First-principles data

When a Zn atom (bonded to 5 O; to 4 O without the defect; 2.64 Å from the defect) at interstitial H (charge -1; as a hydroxyl; nearest metals Zn at 2.3 Å, Zn at 2.6 Å, In at 2.7 Å, In at 2.9 Å and In at 2.9 Å) in amorphous indium gallium zinc oxide with an atomic ratio of In:Ga:Zn = 5:1:6 is calculated with LAK on r²SCAN geometries (remark: such values missed their lab check; a learned potential made the glass; it may ionize in a larger cell; metals trap two of the electrons, and in HSE06 such forms are almost never as stable as charge +1; includes a lasting rearrangement of the glass), the C_Q (e²qQ/h) of ⁶⁷Zn is 10.8 MHz. We ran LAK on r²SCAN geometries on a Zn atom (neighbours O at 1.96, 2.00, 2.03 and 2.04 Å; nearest metal Zn at 2.60 Å; 2.56 Å from the defect) at interstitial H (charge +1; as a hydroxyl; nearest metals Zn at 2.5 Å, Zn at 2.6 Å, Zn at 2.6 Å, Zn at 2.7 Å and Zn at 2.9 Å) in non-crystalline In-Zn oxide of metal composition In:Zn = 1:2 (remark: such values missed their lab check; a learned potential made the glass) and found that its C_Q (e²qQ/h) of ⁶⁷Zn is 24.8 MHz and its quadrupolar asymmetry parameter η_Q is 0.45. When a Zn atom (bonded to 4 O; 2.85 Å from the defect) at an O vacancy (charge +2; the missing O was bonded to 1 In, 1 Ga and 2 Zn; nearest metals Zn at 2.6 Å, In at 2.6 Å, Ga at 2.7 Å, Zn at 2.8 Å and Ga at 3.2 Å) in amorphous indium gallium zinc oxide with an atomic ratio of In:Ga:Zn = 1:1:4 is calculated with r²SCAN (remark: such values missed their lab check; a learned potential made the glass), the C_Q (e²qQ/h) of ⁶⁷Zn is -24.0 MHz and the quadrupolar asymmetry parameter η_Q is 0.67. We ran HSE06 on r²SCAN geometries on a Zn atom (neighbours O at 1.95, 1.98 and 2.12 Å; H at 1.57 Å; nearest metal Zn at 2.58 Å; 1.57 Å from the defect) at interstitial H (charge -1; as H on metal; nearest metals Zn at 1.6 Å, Zn at 1.8 Å, Zn at 2.6 Å, Ga at 2.9 Å and Ga at 3.4 Å) in amorphous In-Ga-Zn oxide (In:Ga:Zn = 1:3:6) (remark: such values missed their lab check; a learned potential made the glass; usually not the lowest form at this charge; includes a lasting rearrangement of the glass) and found that its C_Q (e²qQ/h) of ⁶⁷Zn is -25.8 MHz and its quadrupolar asymmetry parameter η_Q is 0.78. We ran LAK on r²SCAN geometries on a Zn atom (with a share of the trapped electrons; neighbours O at 1.98, 2.17 and 2.20 Å; nearest metal In at 2.58 Å; 1.57 Å from the defect) at an O vacancy with one H 3.0 Å away (charge -1; as H on metal; the missing O was bonded to 1 In, 1 Ga and 1 Zn; the metals nearest to the vacant site are Zn at 1.6 Å, In at 2.0 Å, Ga at 2.5 Å, Zn at 3.1 Å and Zn at 3.5 Å) in melt-quenched amorphous InGaZnO4 (quench rate 270 K/ps) (remark: such values missed their lab check; a learned potential made the glass; it may ionize in a larger cell; metals trap two of the electrons, and in HSE06 such forms are almost never as stable as charge +1; includes a lasting rearrangement of the glass) and found that its C_Q (e²qQ/h) of ⁶⁷Zn is -26.4 MHz and its quadrupolar asymmetry parameter η_Q is 0.52. We ran LAK on r²SCAN geometries on a Zn atom (bonded to 4 O; 3.56 Å from the defect) at interstitial H (charge -1; as a hydroxyl; nearest metals In at 2.3 Å, Zn at 2.4 Å, In at 2.5 Å, In at 2.7 Å and In at 2.9 Å) in amorphous indium gallium zinc oxide with an atomic ratio of In:Ga:Zn = 10:1:1 (remark: such values missed their lab check; a learned potential made the glass; it may ionize in a larger cell; metals trap two of the electrons, and in HSE06 such forms are almost never as stable as charge +1; includes a lasting rearrangement of the glass) and found that its C_Q (e²qQ/h) of ⁶⁷Zn is 18.3 MHz. We ran LAK on r²SCAN geometries on a Zn atom (bonded to 4 O; 2.88 Å from the defect) at an O vacancy (charge +2; the missing O was bonded to 2 In and 1 Zn; nearest metals In at 2.2 Å, In at 2.3 Å, Zn at 2.5 Å, Zn at 2.9 Å and Ga at 3.5 Å) in amorphous indium gallium zinc oxide with an atomic ratio of In:Ga:Zn = 2:1:2 (remark: such values missed their lab check; a learned potential made the glass; the sign means little, as η is near 1) and found that its C_Q (e²qQ/h) of ⁶⁷Zn is 13.3 MHz. When a Zn atom (bonded to 4 O; 2.21 Å from the defect) at an O vacancy holding one H (charge +1; as H on metal; the missing O was bonded to 1 In, 1 Ga and 1 Zn; nearest metals Ga at 1.9 Å, In at 2.1 Å, Zn at 2.2 Å, Ga at 3.5 Å and Zn at 3.6 Å) in amorphous In-Ga-Zn oxide (In:Ga:Zn = 1:4:1) is calculated with LAK on r²SCAN geometries (remark: such values missed their lab check; a learned potential made the glass), the C_Q (e²qQ/h) of ⁶⁷Zn is 27.8 MHz. We ran r²SCAN on a Zn atom (bonded to 4 O; 2.97 Å from the defect) at an O vacancy holding one H (charge -1; as H on metal; the missing O was bonded to 3 In and 1 Zn; nearest metals In at 1.6 Å, In at 2.0 Å, Zn at 2.3 Å, In at 2.7 Å and In at 3.6 Å) in non-crystalline In-Zn oxide of metal composition In:Zn = 1:3 (remark: such values missed their lab check; a learned potential made the glass; it may ionize in a larger cell; metals trap two of the electrons, and in HSE06 such forms are almost never as stable as charge +1) and found that its C_Q (e²qQ/h) of ⁶⁷Zn is 18.5 MHz and its quadrupolar asymmetry parameter η_Q is 0.27. When a Zn atom (bonded to 4 O; 3.65 Å from the defect) at interstitial H (charge -1; as H on metal; nearest metals Zn at 1.6 Å, Zn at 1.7 Å, Zn at 3.1 Å, Zn at 3.5 Å and Ga at 3.5 Å) in non-crystalline Ga-Zn oxide of metal composition Ga:Zn = 1:5 is calculated with LAK on r²SCAN geometries (remark: such values missed their lab check; a learned potential made the glass; usually not the lowest form at this charge; includes a lasting rearrangement of the glass), the C_Q (e²qQ/h) of ⁶⁷Zn is 17.6 MHz. We ran HSE06 on r²SCAN geometries on a Zn atom (bonded to 4 O; 2.38 Å from the defect) at interstitial H (charge +1; as a hydroxyl; nearest metals Zn at 2.3 Å, Zn at 2.4 Å, Zn at 2.5 Å, Zn at 2.5 Å and Zn at 2.8 Å) in non-crystalline In-Zn oxide of metal composition In:Zn = 1:5 (remark: such values missed their lab check; a learned potential made the glass) and found that its C_Q (e²qQ/h) of ⁶⁷Zn is 21.6 MHz. When a Zn atom (bonded to 5 O; 3.53 Å from the defect) at an O vacancy (charge 0; the missing O was bonded to 2 Ga and 1 Zn; nearest metals Ga at 1.5 Å, Ga at 1.6 Å, Zn at 1.9 Å, Ga at 3.5 Å and Zn at 3.5 Å) in amorphous indium gallium zinc oxide with an atomic ratio of In:Ga:Zn = 1:3:2 is calculated with HSE06 on r²SCAN geometries (remark: such values missed their lab check; a learned potential made the glass), the C_Q (e²qQ/h) of ⁶⁷Zn is -25.4 MHz. When a Zn atom (bonded to 4 O at 1.91 to 2.01 Å) in non-crystalline Ga-Zn oxide of metal composition Ga:Zn = 1:2 (quenched sample no. 3, free of defects) is calculated with HSE06 on r²SCAN geometries (remark: such values missed their lab check; a learned potential made the glass), the C_Q (e²qQ/h) of ⁶⁷Zn is 13.4 MHz. When a Zn atom (bonded to 3 O and 1 H; to 4 O without the defect; 1.73 Å from the defect) at an O vacancy holding one H (charge -1; as H on metal; the missing O was bonded to 2 In and 2 Zn; nearest metals Zn at 1.7 Å, Zn at 2.0 Å, In at 2.1 Å, In at 2.1 Å and In at 3.1 Å) in amorphous indium gallium zinc oxide with an atomic ratio of In:Ga:Zn = 1:1:2 is calculated with LAK on r²SCAN geometries (remark: such values missed their lab check; a learned potential made the glass; it may ionize in a larger cell; metals trap two of the electrons, and in HSE06 such forms are almost never as stable as charge +1), the C_Q (e²qQ/h) of ⁶⁷Zn is -22.5 MHz. When a Zn atom (bonded to 3 O; to 4 O without the defect; 2.48 Å from the defect) at an O vacancy holding two H (charge +2; as one H on metal and a hydroxyl; the missing O was bonded to 3 In and 1 Zn; nearest metals In at 2.1 Å, In at 2.2 Å, Zn at 2.7 Å, In at 2.7 Å and Zn at 2.9 Å) in amorphous In-Ga-Zn oxide (In:Ga:Zn = 3:1:1) is calculated with LAK on r²SCAN geometries (remark: such values missed their lab check; a learned potential made the glass), the C_Q (e²qQ/h) of ⁶⁷Zn is 46.9 MHz. We ran r²SCAN on a Zn atom (bonded to 4 O; 3.00 Å from the defect) (the lower in coupling of 2 such) at interstitial H (charge -1; as a hydroxyl; nearest metals In at 2.5 Å, In at 2.5 Å, Zn at 2.9 Å, In at 2.9 Å and Zn at 3.0 Å) in amorphous In-Ga-Zn oxide (In:Ga:Zn = 2:1:3) (remark: such values missed their lab check; a learned potential made the glass; metals trap two of the electrons, and in HSE06 such forms are almost never as stable as charge +1; includes a lasting rearrangement of the glass) and found that its C_Q (e²qQ/h) of ⁶⁷Zn is -15.6 MHz and its quadrupolar asymmetry parameter η_Q is 0.72. When a Zn atom (bonded to 4 O; 3.94 Å from the defect) at an O vacancy (charge +2; the missing O was bonded to 1 Ga and 2 Zn; nearest metals Zn at 2.5 Å, Zn at 2.5 Å, Ga at 2.8 Å, Ga at 3.1 Å and Ga at 3.4 Å) in non-crystalline Ga-Zn oxide of metal composition Ga:Zn = 1:1 is calculated with r²SCAN (remark: such values missed their lab check; a learned potential made the glass; includes a lasting rearrangement of the glass), the C_Q (e²qQ/h) of ⁶⁷Zn is 16.6 MHz and the quadrupolar asymmetry parameter η_Q is 0.07. We ran r²SCAN on a Zn atom (bonded to 5 O; to 6 O without the defect; 3.14 Å from the defect) at interstitial H (charge -1; as a hydroxyl; nearest metals Ga at 2.3 Å, Ga at 2.4 Å, Ga at 2.6 Å, Ga at 2.7 Å and Zn at 3.1 Å) in amorphous Ga-Zn oxide (Ga:Zn = 5:1) (remark: such values missed their lab check; a learned potential made the glass; metals trap two of the electrons) and found that its C_Q (e²qQ/h) of ⁶⁷Zn is -13.1 MHz and its quadrupolar asymmetry parameter η_Q is 0.79. When a Zn atom (with a share of the trapped electrons; neighbours O at 1.90, 2.08 and 2.35 Å; nearest metal Ga at 2.42 Å; 2.07 Å from the defect) at an O vacancy holding one H (charge -1; as H on metal; the missing O was bonded to 1 In, 1 Ga and 2 Zn; nearest metals Ga at 2.0 Å, Zn at 2.1 Å, Zn at 2.1 Å, In at 2.5 Å and Ga at 3.3 Å) in amorphous indium gallium zinc oxide with an atomic ratio of In:Ga:Zn = 3:1:2 is calculated with LAK on r²SCAN geometries (remark: such values missed their lab check; a learned potential made the glass; it may ionize in a larger cell; metals trap two of the electrons, and in HSE06 such forms are almost never as stable as charge +1; the sign means little, as η is near 1), the C_Q (e²qQ/h) of ⁶⁷Zn is 34.1 MHz and the quadrupolar asymmetry parameter η_Q is 0.92. When a Zn atom (bonded to 5 O at 1.96 to 2.15 Å) in non-crystalline In-Zn oxide of metal composition In:Zn = 1:1 (quenched sample no. 5, free of defects) is calculated with HSE06 on r²SCAN geometries (remark: such values missed their lab check; a learned potential made the glass), the C_Q (e²qQ/h) of ⁶⁷Zn is 14.5 MHz. When a Zn atom (bonded to 5 O; 2.59 Å from the defect) at an O vacancy with one H 3.5 Å away (charge -1; as H on metal; the missing O was bonded to 3 In and 1 Zn; the metals nearest to the vacant site are In at 1.9 Å, In at 2.2 Å, In at 2.2 Å, In at 2.4 Å and Zn at 2.9 Å) in amorphous In-Ga-Zn oxide (In:Ga:Zn = 4:2:3) is calculated with LAK on r²SCAN geometries (remark: such values missed their lab check; a learned potential made the glass; it may ionize in a larger cell; metals trap two of the electrons, and in HSE06 such forms are almost never as stable as charge +1), the C_Q (e²qQ/h) of ⁶⁷Zn is 14.4 MHz. We ran LAK on r²SCAN geometries on a Zn atom (bonded to 5 O; to 4 O without the defect; 3.60 Å from the defect) at interstitial H (charge -1; as a hydroxyl; nearest metals Ga at 2.5 Å, Ga at 2.5 Å, Ga at 2.8 Å, In at 2.8 Å and In at 3.0 Å) in amorphous indium gallium zinc oxide with an atomic ratio of In:Ga:Zn = 1:2:1 (remark: such values missed their lab check; a learned potential made the glass; it may ionize in a larger cell; metals trap two of the electrons, and in HSE06 such forms are almost never as stable as charge +1; includes a lasting rearrangement of the glass) and found that its C_Q (e²qQ/h) of ⁶⁷Zn is 19.1 MHz. When a Zn atom (bonded to 4 O; 3.36 Å from the defect) at an O vacancy (charge 0; the missing O was bonded to 3 Ga; nearest metals Ga at 1.4 Å, Ga at 2.2 Å, Ga at 2.8 Å, Zn at 3.3 Å and Ga at 3.3 Å) in non-crystalline Ga-Zn oxide of metal composition Ga:Zn = 2:1 is calculated with HSE06 on r²SCAN geometries (remark: such values missed their lab check; a learned potential made the glass), the C_Q (e²qQ/h) of ⁶⁷Zn is 20.8 MHz.